Simulation summary

r2SCAN meta-GGA gives AlGe2Pt4Sn (#36) a crystal density of 13.09 g/cc, an E_compound − E_competing phases of 37 meV/atom, a cohesive energy of 5.29 eV/atom and a D(E_F) of 0.21 per eV per atom.
r2SCAN meta-GGA gives Al4NaNb4O24Sr7 (#215) a V/N of 12 Å³/atom.
r2SCAN meta-GGA gives ordered CoSe0.5S1.5 (#19) a ΔE_f of -0.4 eV/atom.
rev-vdW-DF2 gives Sr3Ir (Cmcm) a crystal density of 5.38 g/cc, an E_compound − E_competing phases of 3 meV/atom and a D(E_F) of 0.62 per eV per atom.
HSE06 hybrid DFT predicts that La5O12Sc3 (#2) has a calculated band gap E_g of 5.6 eV.
r2SCAN+rVV10 gives Mg3HgSe4 (I-42m) a crystal density of 4.59 g/cc, an E_compound − E_competing phases of 27 meV/atom and a cohesive energy of 3.26 eV/atom.
vdW-DF-cx predicts that InAsS3 (Cmc21) has a crystal density of 4.41 g/cc and an E_compound − E_competing phases of 0 meV/atom.
r2SCAN meta-GGA predicts that Br9Cu2H4Li2Mg2P (#1) has a G of 5 GPa and a Young's modulus E of 14 GPa.
HSE06 hybrid DFT gives As2O5 (C2/c) a calculated E_g (direct) of 4.01 eV.
r2SCAN meta-GGA gives perovskite barium zirconium sulfide (#62) a high-frequency dielectric constant ε_∞ (r2SCAN) of 8.26.
r2SCAN meta-GGA gives the (11-20) surface of NiAs-type PtSn (P63/mmc) an E_surf of 1.2 J m-2.
r2SCAN meta-GGA predicts that Pt4HgSn7H (R3m) (no spin) has a crystal density of 10.83 g/cc, a cohesive energy of 4.04 eV/atom and a D(E_F) of 0.297 per eV per atom.
HSE06 hybrid DFT gives As2GeO5 (#4) a calculated band gap E_g of 5.0 eV.
DFT-LDA predicts that LaWN3 (lanthanum tungsten nitride) (#15) has a G of 39 GPa and a Young's modulus E of 102 GPa.
r2SCAN+rVV10 predicts that GaO18Si7V (#1) has a net spin moment of 0.0 μ_B/atom.
r2SCAN meta-GGA predicts that the (11-20) facet of Ir6W (#176) has an E_surf of 3.0 J m-2.
r2SCAN+rVV10 predicts that Ge8Sn (#147) has a ΔE_f of 0.0 eV/atom.
r2SCAN meta-GGA predicts that Au2N5Ti6 (#166) has a G of 81 GPa and a Young's modulus E of 217 GPa.
r2SCAN+rVV10 gives the (10-12) facet of Bi2La3Se (#164) an E_surf of 0.7 J m-2.
r2SCAN meta-GGA predicts that As4Au31GeNiP28Tl15 (#6) has a crystal density of 10.09 g/cc, an E_compound − E_competing phases of 28 meV/atom, a cohesive energy of 3.32 eV/atom and a D(E_F) of 0.32 per eV per atom.
r2SCAN meta-GGA predicts that Ac2PtSn6 (#65) has a V/N of 29 Å³/atom.
r2SCAN meta-GGA predicts that anti-CdCl2-type diyttrium carbide has a crystal density of 4.53 g/cc, an E_compound − E_competing phases of -65 meV/atom, a cohesive energy of 5.70 eV/atom and a D(E_F) of 0.41 per eV per atom.
r2SCAN meta-GGA predicts that LaAuO (P4/nmm) has a net spin moment of 0.0 μ_B/atom.
r2SCAN meta-GGA predicts that 2H delafossite AlAuO2 has a G of 78 GPa and a Young's modulus E of 205 GPa.